We ran HSE06-D3(BJ)//r2SCAN+rVV10 with a CCSD(T) cluster correction on the etch step (*O)3SiF + CHF3(g) → (*O)2SiF2 + *OCHF2 (CHF3 breaking the Si-O back bond) on low-cristobalite SiO2(101) surface with 4.9 F per 100 Å² (1.63 nm² surface cell) (remark: r2SCAN+rVV10 missed its lab check on barriers) and found that its Ea (from the adsorbed state) is 3.12 eV, its energy of the transition state with respect to the infinitely separated reactants is 2.93 eV, its reverse activation energy is 2.36 eV and its overall activation energy (maximum energy increase from any state to any subsequent state) is 3.12 eV.